* Tl₂Hf(BO₃)₂ [R3̄m, No. 166]: r²SCAN+rVV10 formation energy -2.51 eV/atom
* RuTa11N12 [R32]: r2SCAN meta-GGA formation energy -1.17 eV/atom
* Rb₁₆K₇BaRh₈Cl₄₈ [Cm, No. 8]: HSEsol formation energy -1.68 eV/atom
* Sr3PdSb2 [Pnma]: r²SCANh formation energy -1.21 eV/atom
* RuIn3 [P42/mnm]: r²SCAN+rVV10 formation energy -0.23 eV/atom
* Ho₂NiSi₃ [P6/mmm, No. 191]: r2SCAN meta-GGA formation energy -0.91 eV/atom
* Fe4Ti2O9 [Cc]: r2SCAN meta-GGA formation energy -2.25 eV/atom
* scheelite-type zirconium germanate: r2SCAN meta-GGA formation energy -2.80 eV/atom
* Sm₁₁Mg₉Ni₄ [Cmmm, No. 65]: r2SCAN meta-GGA formation energy -0.20 eV/atom
* BaZrGe₃O₉ [P6̄c2, No. 188]: r2SCAN meta-GGA formation energy -2.48 eV/atom
* Pd₈B [Fm3̄m, No. 225]: r2SCAN meta-GGA formation energy -0.13 eV/atom
* Ag2GaAlS4 [I-4]: r2SCAN meta-GGA formation energy -0.77 eV/atom